Computed values

crystal; system; theory; result
GaP; Ti_Ga defect; DFT (r2SCAN); "distance from the Ti atom to its nearest neighbour, P (charge +1) 2.40 Å; displacement of the Ti atom from the lattice site (charge +1) 0.09 Å; distance from the Ti atom to its nearest neighbour, P (charge 0) 2.41 Å; displacement of the Ti atom from the lattice site (charge 0) 0.08 Å; distance from the Ti atom to its nearest neighbour, P (charge -1) 2.41 Å; displacement of the Ti atom from the lattice site (charge -1) 0.03 Å"
zincblende AlP; Ti_i defect; hybrid DFT (HSE06); "distance from the Ti atom to its nearest neighbour, P (charge +3) 2.38 Å; distance from the Ti atom to its nearest neighbour, Al (charge +2) 2.58 Å"